| compound | space group | functional | remark | ΔEf [eV atom⁻¹] |
|---|---|---|---|---|
| Mn₇S₂Te₅ | R3m | r2SCAN meta-GGA | - | -0.65 |
| MoSnS4 | Pmmn | r2SCAN-L | doubtful: it includes the strain energy of another functional's geometry | -0.42 |
| ZrPt₂S₆ | C2/m | vdW-DF-cx | doubtful: it includes the strain energy of another functional's geometry | -0.87 |
| half-Heusler ErPdBi | - | r2SCAN meta-GGA | - | -1.13 |